Computed values

LaCu4AsP2 (P4/nmm); r2SCAN+D3(BJ)-ATM; density of states within about 0.4 eV of the Fermi energy: 0.168 states/eV per atom
Hf5TiN6 (P2/m); GGA-PBEsol; density of states within about 0.4 eV of the Fermi energy: 0.326 states/eV per atom